* KTiCl3 [P63/mmc]: HSE06 theoretical direct gap E_g^dir 2.43 eV
* 3R-NbS₂: r2SCAN+rVV10 crystallographic density D_x 4.40 g/cm³, ΔE vs. competing phases -3 meV atom⁻¹; vs lab value: density = 4.4 g/cm³ (rhombohedral, 298 K)
* Ca4Co3H12 [Im-3m]: r2SCAN theoretical bandgap energy 0.0 eV
* V₄Mg₄B₆O₅ [#166]: PBE net spin moment 0.0 μB per atom